{"formula": "film of AuSn4(010) on BiF3(010)", "xc": "r2SCAN+rVV10", "remark": "this method failed a lab check: work of separation", "work per unit area to separate the interface into two free surfaces [J m⁻²]": 0.304}
{"formula": "film of CsO(011) on CuGaSe2(110)", "xc": "r2SCAN+rVV10", "work per unit area to separate the interface into two free surfaces [J m⁻²]": 0.296, "smallest cross-interface atomic separation [angstrom]": 3.53, "interface dipole Δ [eV]": -2.39}
{"formula": "film of hexagonal MoS2(0001) on Ba3P2O8(0001)", "xc": "r2SCAN+rVV10", "work per unit area to separate the interface into two free surfaces [J m⁻²]": 0.328, "smallest cross-interface atomic separation [angstrom]": 3.53, "interface dipole Δ [eV]": 0.474}
{"formula": "P63/mmc AgCoO2(10-10) on Pnnm RuAs2(010), fit 2", "xc": "r2SCAN+rVV10", "work per unit area to separate the interface into two free surfaces [J m⁻²]": 0.714, "smallest cross-interface atomic separation [angstrom]": 1.90, "interface dipole Δ [eV]": -0.299}
{"formula": "film of V2AlC(10-10) on ZrRu(110)", "xc": "r2SCAN+rVV10", "work per unit area to separate the interface into two free surfaces [J m⁻²]": 2.79, "smallest cross-interface atomic separation [angstrom]": 2.42, "contact potential difference Φ(V2AlC) − Φ(ZrRu) [eV]": 0.0822}
{"formula": "film of TbZn(100) on bcc W(110), coincidence cell 4", "xc": "r2SCAN+rVV10", "work per unit area to separate the interface into two free surfaces [J m⁻²]": 3.74, "smallest cross-interface atomic separation [angstrom]": 2.48, "contact potential difference Φ(TbZn) − Φ(W) [eV]": -0.650}
{"formula": "film of V2AlC(0001) on BaSnO3(100)", "xc": "r2SCAN+rVV10", "remark": "this method failed a lab check: work of separation", "work per unit area to separate the interface into two free surfaces [J m⁻²]": 3.44}
{"formula": "Ag(001) on WO3(001) (monoclinic tungsten trioxide structure)", "xc": "r2SCAN+rVV10", "remark": "this method failed a lab check: a work of adhesion's change between two substrates", "reversible work per unit area to separate the interface into two free surfaces [J m⁻²]": 0.770, "W_ad (capped at 2γ_metal) [J m⁻²]": 0.767, "equilibrium wetting angle θ_eq [degrees]": 114}
{"formula": "film of HfSiS(001) on Cu(100), coincidence cell 2", "xc": "r2SCAN+rVV10", "work per unit area to separate the interface into two free surfaces [J m⁻²]": 1.42, "smallest cross-interface atomic separation [angstrom]": 2.20, "contact potential difference Φ(HfSiS) − Φ(Cu) [eV]": 0.199}
{"formula": "Pm-3m ScF3(110) on Pm-3m SrTiO3(100), fit 3", "xc": "r2SCAN+rVV10", "work per unit area to separate the interface into two free surfaces [J m⁻²]": 1.18, "smallest cross-interface atomic separation [angstrom]": 2.07, "interface dipole Δ [eV]": 5.07}
{"formula": "Cmc21 SrBi2Ta2O9(100) on P4mm BaTiO3(100)", "xc": "r2SCAN+rVV10", "work per unit area to separate the interface into two free surfaces [J m⁻²]": 1.61, "smallest cross-interface atomic separation [angstrom]": 1.87, "interface dipole Δ [eV]": 1.59}
{"formula": "Pbca PdS2(001) on I-42d MgGeP2(100)", "xc": "r2SCAN+rVV10", "work per unit area to separate the interface into two free surfaces [J m⁻²]": 0.537, "smallest cross-interface atomic separation [angstrom]": 2.11, "interface dipole Δ [eV]": 0.209}